## clean monoclinic HfO2(001) slab, F atom (bonded to W, and to Hf of the surface; F-W 1.96 Å, F-surface Hf 2.36 Å) of intact adsorbed WF6, adsorbed at a surface density of 0.95 × 10¹⁴ per cm²
PBEsol ΔSCF on r2SCAN+rVV10 geometries results
remark: its lab check passed, but had no case like this; the surface is metastable, as it has a lower form; at best metastable, as a reacted form is lower; a bond of the surface opens
F 1s BE (vs. E_vac of the adsorbate-free surface, one-point calibration to experiment): 691.64 eV